Calculated properties

Compound & Space group & System & Theory & Remark & Result \\
\hline
the reaction SiH4* → SiH3* + H* on Rh(111) precovered with 7.0 Cl per nm² & - & 1.01 nm² cell & RPBE//rev-vdW-DF2 & - & energy of the transition state relative to the gas-phase reactant -0.16 eV \\
Ti$_{2}$N & P4$_{2}$/mnm, tetragonal & Mn replacing N & optB86b-vdW on r2SCAN geometries & not checked against measurements & solution energy (against bulk Mn and N2) 6.61 eV \\
bare W(110) & - & reaction [C2H5S]* + HfCp(NMe2)3 → NMe2* + [C2H5S]Hf(C5H5)(NMe2)2 (HfCp(NMe2)3 = (cyclopentadienyl)tris(dimethylamido)hafnium) at a full inhibitor layer of diethyl sulfide (bound by Et2S → C2H5S* + C2H5*; 2.7 per nm²), 1.48 nm² cell, gas at 10 Pa & transition-state theory on r2SCAN+rVV10 & not checked against measurements; from a constrained structure, not a true saddle; the final products' energy is unknown; with estimated vibrations & log10 of the net rate per site in s⁻¹, ignoring competing reactions (150 °C) -28.3; log10 of the net rate per site in s⁻¹, ignoring competing reactions (250 °C) -24.2; log10 of the net rate per site in s⁻¹, ignoring competing reactions (350 °C) -21.5 \\
one hydrogen atom at an oxygen vacancy site in amorphous InGaZnO$_{4}$ with a low density of 5.53 g/cm³ & - & defect charge -1, H bridging two Zn at 1.69 and 1.69 Å, H to nearest O 2.74 Å & r²SCAN & a learned potential made the glass; this method's wavenumbers just missed their lab check & highest harmonic wavenumber of H 1533 cm-1; Bader charge of H -0.45 e \\
an isolated pair of neutral Ar and Sn atoms & - & lowest electronic state found, head-on collision, by centre-of-mass energy & scalar-relativistic CCSD(T) & not checked against measurements & distance of closest approach (at 1 eV) 2.348 Å; distance of closest approach (at 3 eV) 2.058 Å; distance of closest approach (at 10 eV) 1.733 Å; distance of closest approach (at 30 eV) 1.439 Å; distance of closest approach (at 100 eV) 1.111 Å; distance of closest approach (at 300 eV) 0.834 Å \\
the gas-phase dissociative electron attachment e⁻ + CdBr → Cd + Br⁻ & - & - & B2GP-PLYP-D3(BJ)//ωB97X-D3(BJ) & not checked against measurements & thermochemical threshold energy at 0 K -1.79 eV \\
Al$_{2}$O$_{3}$ & - & O primary knock-on atom (PKA), corundum structure, PKA coordinated by 4 Al, 190-atom supercell at 0 K, recoil direction [0.96 -1 0.04 0.74], 29° from the direction to a bonded neighbor, impact parameter 0.8 Å with the O atom 2.6 Å ahead, single trajectory, PKA energy 46.9 eV & r2SCAN molecular dynamics & - & time of the highest potential energy 54.2 fs; distance of the struck atom from its site (at the highest potential energy) 2.58 Å; closest Al-Al approach in the cell 2.03 Å; closest Al-O approach in the cell 1.18 Å; closest O-O approach in the cell 1.11 Å \\
MoP & P-6m2 & free-standing 1.11 nm thick (0001) film, 7 atomic layers, both faces Mo-terminated, with 5.5 F atoms/nm² adsorbed in an ordered layer on the top face & PBEsol on rescaled r2SCAN geometries & this method missed its lab check on elements' work functions & work function (mean of the top and bottom faces) 4.40 eV \\
gaseous NbFCl3 & - & name: trichlorofluoroniobium & ωB97X-D3(BJ) & - & zero-point energy 0.158 eV; lowest harmonic wavenumber 72 cm-1; highest harmonic wavenumber 704 cm-1 \\
MoSi$_{2}$ & - & (210) surface plane, C11b structure, unreconstructed, vicinal to (110) & LDA on rescaled PBEsol geometries & not checked against measurements & work function 4.82 eV \\
Cl_i in a-In$_{2}$O$_{3}$ & - & E$_{F}$ at the CBM, referenced to ½Cl$_{2}$ & r²SCAN & a learned potential made the glass; not checked against measurements & standard deviation over sites of the formation energy (charge -1) 0.44 eV \\
YNi2Ge2 & I4/mmm & - & r2SCAN + Boltzmann transport & this method missed its lab check & phonon-limited resistivity at 295 K (along a) 29.1 μΩ cm; phonon-limited resistivity at 295 K (along c) 15.1 μΩ cm; phonon-limited resistivity at 295 K (averaged over directions) 22.2 μΩ cm \\
LiAl$_{3}$ & Pm$\bar{3}$m, cubic & Li self-interstitial, Li-Li dumbbell on the Li site, approximately along ⟨001⟩ & PBEsol + dilute-defect thermodynamics & not checked against measurements & effective (Arrhenius) formation energy at 300 °C (stoichiometric crystal) 1.95 eV; effective (Arrhenius) formation energy at 300 °C (0.2 at.% excess Al) 2.00 eV; effective (Arrhenius) formation energy at 300 °C (0.2 at.% excess Li) 1.91 eV \\
gas-phase protolysis Rh(C2H4)2(acac) + HCOOH → Rh(C2H4)2(HCOO) + Hacac & - & Hacac: acetylacetone (enol), acac: acetylacetonate & PBE0-D3(BJ)//ωB97X-D3(BJ) & the same calculation in ωB97M-V missed its lab check on transition metals' reaction enthalpies & reaction enthalpy at 298 K 43.1 kJ/mol \\
TaN & P$\bar{6}$m2, hexagonal & isolated [0001] nanowire with a diameter of 0.87 nm, made, 16 atoms/cell, cell formula Ta$_{8}$N$_{8}$, 300 K, I ∥ wire axis & RPBE on rescaled r2SCAN geometries & not checked against measurements & ballistic conductance 4.36 G₀; ballistic conductance per cross-sectional area 0.556 ×10¹⁵ S/m²; ratio to the bulk's ballistic conductance per area 19.9; ratio to the bulk's conductivity (at the same constant relaxation time) 29.9; share of the ballistic conductance in the majority spin channel 41 % \\
monoclinic (P21/c) HfO2 with Lu on 12.5% of the cation sites and compensating vacancies on 3.12% of the O sites & - & stress-free, one quasi-random Hf28Lu4O62 cell & r2SCAN+rVV10 & not checked against measurements & mean optical permittivity 4.44 \\
4H-SiC & P63mc & O on C's site next to interstitial H, 4H polytype, charge +1, C1 symmetry, local vibrational mode: the 2nd highest of 4, a bend or wag of H across its bonds to Si and Si & r²SCAN & the structure may be metastable in r2SCAN & harmonic wavenumber 1089 cm-1; harmonic wavenumber (¹⁸O in place of ¹⁶O at the defect's O) 1085 cm-1 \\
amorphous In-Ga-Zn oxide (In:Ga:Zn = 2:1:1) & - & Ga atom (bonded to 4 O at 1.85 to 1.88 Å), defect-free, quenched sample 2 & r2SCAN with semicore states & such values missed their lab check; a learned potential made the glass & quadrupole coupling C_Q of ⁷¹Ga 6.8 MHz \\
porous methylated silica glass (SiCOH) containing two CH3 groups per three Si (modeled by Si$_{27}$C$_{18}$O$_{45}$H$_{54}$) & - & reaction Si-CH3 + HF → Si-F + CH4 of one molecule with one Si-CH3 bond, at one 1.84 Å bond picked for a low transition state, with the attacked Si bonded to O at 1.62, O at 1.62, O at 1.63 and C at 1.84 Å, and the leaving C to H at 1.09, H at 1.09, H at 1.10 and Si at 1.84 Å at angles of 110°, 111° and 111° to the bond & transition-state theory on r2SCAN+rVV10 & not checked against measurements; the glass is a bond-switching model; no tunnelling or back reaction & log10 of the prefactor in s⁻¹ (including the zero-point term, 25 °C) 13.6; log10 of the rate constant in s⁻¹ (once the molecule is beside the bond, 400 °C) -0.1; log10 of the rate per bond in s⁻¹ (in equilibrium with the gas at 1 bar, 400 °C) -3.6; log10 of the prefactor in s⁻¹ (including the zero-point term, 400 °C) 12.7; log10 of the rate constant in s⁻¹ (once the molecule is beside the bond, 900 °C) 5.0; log10 of the rate per bond in s⁻¹ (in equilibrium with the gas at 1 bar, 900 °C) 0.5 \\
(0001)-oriented beta-Si$_{3}$N$_{4}$ with surface concentrations of 6.0 NH$_{2}$/nm2 and 6.0 NH/nm2 & - & reaction N-H* + SiH2(NEt2)2 → N-SiH(NEt2)2* + H2 (first ligand exchange), in-plane supercell area of 1.50 nm² & transition-state theory on r2SCAN+rVV10 & this method missed its lab check on barriers & log10 of the rate constant of crossing the barrier in s⁻¹ (from the adsorbed state, 100 °C) -5.5; log10 of the rate constant of crossing the barrier in s⁻¹ (from the adsorbed state, 200 °C) -1.8; log10 of the rate constant of crossing the barrier in s⁻¹ (from the adsorbed state, 300 °C) 0.6; log10 of the rate constant of crossing the barrier in s⁻¹ (from the adsorbed state, 400 °C) 2.3 \\
α-cristobalite SiO$_{2}$(101) with 4.9 × 10¹⁴ F atoms per cm² & - & ligand transfer F* + SiCl2(CH3)2 → Cl* + SiFCl(CH3)2, which hands Cl to a top Si atom (originally bonded to 3 O and 1 F), surface area of 1.63 nm² per cell & transition-state theory on ωB97M-V//r2SCAN+rVV10 with a CCSD(T) cluster correction & r2SCAN+rVV10 missed its lab check on barriers & log10 of the rate of crossing the barrier in s⁻¹ (from the gas at 1 Torr, per free site, 150 °C) -20.2; log10 of the rate of crossing the barrier in s⁻¹ (from the gas at 1 Torr, per free site, 250 °C) -16.3; log10 of the rate of crossing the barrier in s⁻¹ (from the gas at 1 Torr, per free site, 350 °C) -13.5; log10 of the rate constant of crossing the barrier in s⁻¹ (from the adsorbed state, 150 °C) -13.1; log10 of the rate constant of crossing the barrier in s⁻¹ (from the adsorbed state, 250 °C) -8.4; log10 of the rate constant of crossing the barrier in s⁻¹ (from the adsorbed state, 350 °C) -5.2 \\
gas-phase reaction CH3CHNCH3 → CH3CHNCH2 + H & - & - & ωB97M(2)//PBE0-D3(BJ) & not checked against measurements & reaction enthalpy at 298 K 375.5 kJ/mol \\
organosilicate glass (SiCOH) with CH3/Si = 1/3 (Si$_{30}$C$_{10}$O$_{55}$H$_{30}$ model) & - & reaction Si-O + HCl → Si-Cl + H-O of one molecule with one Si-O bond, at a typical Si–O–Si linkage of 132°, breaking bond 1.62 Å, target Si bonded to 4 O, leaving O to 2 Si & transition-state theory on r2SCAN+rVV10 & not checked against measurements; the glass is a bond-switching model; the highest of 2 saddles; no tunnelling or back reaction & log10 of the prefactor in s⁻¹ (including the zero-point term, 900 °C) 11.9 \\
P solutes at the symmetric Σ11 (113)[1$\bar{1}$0] tilt boundary in fcc Cu & - & replacing Cu, 3.14 solute atoms per nm² & PBEsol + Landauer transport & the same calculation in r2SCAN missed its lab check on pure metals' clean boundaries; may not be converged & specific resistance added to the clean boundary's 0.255 fΩ m²; specific resistance 0.320 fΩ m²; mean electron reflection probability 26.7 %; Landauer conductance per area 0.8329 ×10¹⁵ S/m² \\
amorphous Ga2O3 & - & - & r²SCAN & a learned potential made the glass; not checked against measurements & mean electron effective mass 0.284 m_e \\
the aqueous reaction H2O + Ga(OH)2(OGa(OH)2(H2O))(H2O) → Ga(OH)3(H2O) + Ga(OH)3(H2O) & - & undissociated molecules at 1 mol/L in pure water, no explicit solvent & ωB97M-V/SMD//B3LYP-D4 & checked against only a few measurements & Gibbs energy of reaction at 25 °C 36.5 kJ/mol; electronic energy of reaction 60.7 kJ/mol \\
Ge–H bond cleavage in Ge(OH)$_{3}$-H by F⁻ in aqueous solution & - & microsolvated by 3 extra waters, 1 mol/L etchant, associative route & ωB97M-V/SMD//B3LYP-D4 & this method missed its lab check & electronic energy of the product complex relative to the separated reactants -54.1 kJ/mol \\
the gas-phase dissociation ZrO(OH)2⁺ → ZrO(OH) + OH⁺ & - & - & ωB97M-V//ωB97X-D3(BJ) & not checked against measurements & dissociation energy at 0 K 8.95 eV \\
ZrHfO$_{4}$ & Pc, monoclinic & defect pair of the O vacancy and Si replacing Hf, polar orthorhombic polymorph, (001) planes occupied alternately by hafnium and zirconium, defect of net charge 0 at the oxygen position 2.04 to 2.13 Å from 2 Hf and 2.17 Å from 1 Zr & r²SCAN & - & Bader charge of O (mean over 2 atoms 3.6 Å from the defect's centre) -1.34 e \\
loss of Br⁻ from IrO$_{2}$Br on gas-phase electron attachment to leave neutral IrO$_{2}$ & - & - & ωB97M-V//ωB97X-D3(BJ) & not checked against measurements & thermochemical threshold energy at 0 K -0.44 eV \\
Si$_{32}$P$_{4}$O$_{74}$ supercell representing PSG with Si/P = 8 & - & reaction Si-O + H2 → Si-H + H-O of one molecule with one Si-O bond, in the product state after cleavage of one typical Si–O bond (length 1.62 Å, Si–O–Si angle 148°, Si center bound to 4 O, departing O to 2 Si) & r2SCAN+rVV10 & the glass is a bond-switching model & distance from the attacked Si to the leaving O 2.79 Å; distance from the attacked Si to the molecule's attacking H 1.45 Å; distance from the molecule's attacking H to the transferred H 2.95 Å; distance from the leaving O to the transferred H 0.97 Å \\
homogeneous gas reaction in which Rh(CH$_{2}$CHCH$_{2}$)$_{3}$ and AlH(CH$_{3}$)$_{2}$ swap ligands to yield RhH(CH$_{2}$CHCH$_{2}$)$_{2}$ and Al(CH$_{2}$CHCH$_{2}$)(CH$_{3}$)$_{2}$ & - & - & ωB97M-V//ωB97X-D3(BJ) & not checked against measurements & transition-state enthalpy at 298 K (relative to the separated reactants, singlet path, step 1 of 2) 10.8 kJ/mol \\